First-principles data

Task: estimate the r2SCAN result for H interstitial in a stack of monoclinic HfO2(010) between two TiN(001) electrodes (at a distance of 4.2 Å from the surface atomic plane of the electrode at interface 1, within monoclinic HfO2, areal concentration 9.4×10¹³ cm⁻²) (remark: one site in one model; includes another atom's leaving its site; includes a wider rearrangement of the stack; only one void was searched; not checked against measurements).
Answer: E_f at the electrode's EF (H2 molecule reference) -2.10 eV

Task: estimate the HSE06 result for an O vacancy in an W(110)/monoclinic HfO2(010)/W(110) stack (in the m-HfO2 dielectric, 6.3 Å from the terminating plane of the electrode at interface 1, first shell of 3 Hf, density per area 9.4×10¹³ cm⁻²) (remark: one site in one model; not checked against measurements).
Answer: E_f at the electrode's EF (O2 molecule reference) 6.36 eV, reaction energy for O scavenging from this site by the electrode, interstitial incorporation in its interior (negative = exothermic) 7.02 eV and ΔE(O: this site → nearer interface), negative if favorable 1.57 eV

Q: What does r2SCAN give for F on O's site in a stack of amorphous Al2O3 between Ru(0001) electrodes (8.2 Å from the electrode's outer plane at interface 1, in the amorphous Al2O3, at a site bonded to 3 Al, 10.5×10¹³ per cm²) (remark: one site in one model; includes another atom's leaving its site; includes a wider rearrangement of the stack; not checked against measurements)?
A: The formation energy at the Fermi energy of the electrode, using F2 and O2 molecules as chemical potential references is -2.59 eV.

Q: What does LAK give for Nb on the Hf site of an amorphous HfO2 film stacked between Ru(0001) electrodes (at interface 1, 2.5 Å away from the last atomic plane of the electrode, bonded to 5×O and 3×Ru, 10.5×10¹³ cm⁻²) (remark: one site in one model; not checked against measurements)?
A: The formation energy at the electrode's Fermi level (against bcc Nb and hcp Hf) is 2.19 eV.

Task: estimate the r2SCAN result for O interstitial in an electrode/dielectric/electrode stack of amorphous Al2O3 between TaN(001) (interface 2, 1.8 Å from the electrode's surface plane, 8.0×10¹³ /cm²) (remark: one site in one model; not checked against measurements).
Answer: E_f at the electrode's EF (O2 molecule reference) -5.56 eV

Q: What does LAK give for an O vacancy in a TiN(001)/amorphous Al2O3/TiN(001) stack (at interface 1, 2.2 Å away from the last atomic plane of the electrode, bonded to 3×Al and 1×Ti, 8.6×10¹³ cm⁻²) (remark: one site in one model; includes a wider rearrangement of the stack; not checked against measurements)?
A: The E_f at the electrode's EF (O2 molecule reference) is 6.69 eV, the energy of O uptake by the electrode from this site onto an interior N site, the N relocating towards or into the interface (negative when downhill) is 7.27 eV, the E_scav(O), this site → pre-existing V_N in the electrode (negative = exothermic) is 2.20 eV and the ΔE(O: this site → nearer interface), negative if favorable is 1.53 eV.

Task: estimate the PBEsol result for interstitial F in a stack of orthorhombic Hf0.5Zr0.5O2 between TiN(111) electrodes (interface 1, 1.1 Å from the electrode's surface plane, 6.3×10¹³ /cm²) (remark: one site in one model; not checked against measurements).
Answer: E_f at the electrode's EF (F2 molecule reference) -4.41 eV

Q: What does LAK give for N interstitial in an electrode/dielectric/electrode stack of amorphous HfO2 between TaN(001) (interface 1, 2.1 Å from the electrode's surface plane, 8.0×10¹³ /cm²) (remark: one site in one model; not checked against measurements)?
A: The E_f at the electrode's EF (N2 molecule reference) is -2.85 eV.

Task: estimate the PBEsol result for V_O in a monoclinic-HfO2(001) stack between Ti3AlC(001) electrodes (at interface 1, 2.0 Å away from the last atomic plane of the electrode, bonded to 2×Hf and 1×Ti, 7.5×10¹³ cm⁻²) (remark: one site in one model; not checked against measurements).
Answer: E_f at the electrode's EF (O2 molecule reference) 5.26 eV, reaction energy for O scavenging from this site by the electrode, interstitial incorporation in its interior (negative = exothermic) 1.10 eV, E_scav(O), this site → pre-existing V_C in the electrode (negative = exothermic) -0.40 eV and ΔE(O: this site → nearer interface), negative if favorable -0.04 eV

Task: estimate the LAK result for the Al_Hf substitutional defect in the Mo(110)/m-HfO2(010)/Mo(110) heterostructure (at interface 1, 2.9 Å away from the last atomic plane of the electrode, bonded to 1×Mo and 5×O, 9.4×10¹³ cm⁻²) (remark: one site in one model; includes another atom's leaving its site; not checked against measurements).
Answer: E^f with the electron chemical potential at the electrode Fermi level, referred to elemental fcc Al and hcp Hf 1.22 eV

Task: estimate the HSE06 result for F on O's site in a stack of amorphous Ta2O5 between TiN(001) electrodes (2.0 Å from the electrode's outer plane at interface 1, at a site bonded to 2 Ta + 1 Ti, 8.6×10¹³ per cm²) (remark: one site in one model; includes another atom's leaving its site; includes a wider rearrangement of the stack; not checked against measurements).
Answer: formation energy at the Fermi energy of the electrode, using F2 and O2 molecules as chemical potential references 0.73 eV

Task: estimate the HSE06 result for interstitial F in a stack of amorphous SiO2 sandwiched between W(110) electrodes, with an excess of 1.8 O per nm² (interface 1, 1.6 Å from the electrode's surface plane, 8.8×10¹³ /cm²) (remark: one site in one model; not checked against measurements).
Answer: E_f at the electrode's EF (F2 molecule reference) -3.76 eV

Q: What does LAK give for F-for-O substitution in the Mo(110)/a-SiO2/Mo(110) stack (excess O: 1.8 nm⁻²) (in amorphous SiO2, 4.6 Å from the outermost electrode layer at interface 1, site with 2 Si nearest neighbours, areal density 8.9×10¹³ cm⁻²) (remark: one site in one model; includes another atom's leaving its site; includes a wider rearrangement of the stack; not checked against measurements)?
A: The formation energy at the Fermi energy of the electrode, using F2 and O2 molecules as chemical potential references is 1.23 eV.

Task: estimate the r2SCAN result for V_O defect in a stack of a-SiO2 sandwiched between TiN(001) electrodes, with added O at an areal density of 1.7 nm⁻² (in amorphous SiO2, 3.9 Å from the outermost electrode layer at interface 1, site with 2 Si nearest neighbours, areal density 8.6×10¹³ cm⁻²) (remark: one site in one model; not checked against measurements).
Answer: E_f at the electrode's EF (O2 molecule reference) 5.65 eV, energy of O uptake by the electrode from this site onto an interior N site, the N relocating towards or into the interface (negative when downhill) 3.77 eV, E_scav(O), this site → pre-existing V_N in the electrode (negative = exothermic) 0.95 eV and ΔE(O: this site → nearer interface), negative if favorable 1.70 eV

Q: What does LAK give for F on O's site in a stack of orthorhombic Hf0.5Zr0.5O2 between W(001) electrodes with 6.0 more O per nm² (1.9 Å from the electrode's outer plane at interface 2, at a site bonded to 1 Hf + 2 W, 7.5×10¹³ per cm²) (remark: one site in one model; not checked against measurements)?
A: The formation energy at the Fermi energy of the electrode, using F2 and O2 molecules as chemical potential references is -0.24 eV.

Task: estimate the LAK result for an O vacancy in a stack of amorphous ZrO2 between TiN(001) electrodes with 5.2 more O per nm² (4.1 Å from the electrode's outer plane at interface 1, in the amorphous ZrO2, at a site bonded to 3 Zr, 8.6×10¹³ per cm²) (remark: one site in one model; only metastable here; includes a wider rearrangement of the stack; not checked against measurements).
Answer: E_f at the electrode's EF (O2 molecule reference) 4.73 eV, energy of O uptake by the electrode from this site onto an interior N site, the N relocating towards or into the interface (negative when downhill) 4.77 eV, E_scav(O), this site → pre-existing V_N in the electrode (negative = exothermic) 0.11 eV and ΔE(O: this site → nearer interface), negative if favorable 3.75 eV

Q: What does PBEsol give for a Mo vacancy in a stack of amorphous Al2O3 between Mo(110) electrodes (4.4 Å deep in the electrode from interface 1, site with 14 Mo nearest neighbours, areal density 8.9×10¹³ cm⁻²) (remark: one site in one model; not checked against measurements)?
A: The formation energy at the electrode's Fermi level (against bcc Mo) is 3.19 eV.

Q: What does HSE06 give for O_i defect in a TaN(001)/a-SiO2/TaN(001) capacitor stack with an added O areal density of 4.0 nm⁻² (interface 1, 8.3 Å from the electrode's outer plane, in the amorphous SiO2 film, 8.0×10¹³ /cm²) (remark: one site in one model; the defect moves or rebonds away from this site; includes a wider rearrangement of the stack; a lone defect's would differ; only one void was searched; not checked against measurements)?
A: The E_f at the electrode's EF (O2 molecule reference) is -2.62 eV.

Task: estimate the r2SCAN result for Al on Hf's site in a stack of amorphous HfO2 between Pt(111) electrodes (9.0 Å from the electrode's outer plane at interface 2, in the amorphous HfO2, at a site bonded to 7 O, 9.9×10¹³ per cm²) (remark: one site in one model; the defect moves or rebonds away from this site; includes a wider rearrangement of the stack; not checked against measurements).
Answer: E^f with the electron chemical potential at the electrode Fermi level, referred to elemental fcc Al and hcp Hf 4.02 eV

Q: What does LAK give for interstitial O in a stack of amorphous SiO2 between Ru(0001) electrodes with 1.1 more O per nm² (1.1 Å from the electrode's outer plane at interface 2, 10.5×10¹³ per cm²) (remark: one site in one model; not checked against measurements)?
A: The E_f at the electrode's EF (O2 molecule reference) is -2.87 eV.

Q: What does LAK give for a C vacancy in a stack of monoclinic HfO2(001) between TaC(001) electrodes (4.4 Å deep in the electrode from interface 1, site with 6 Ta nearest neighbours, areal density 7.5×10¹³ cm⁻²) (remark: one site in one model; not checked against measurements)?
A: The formation energy at the electrode's Fermi level (against graphite) is 0.13 eV.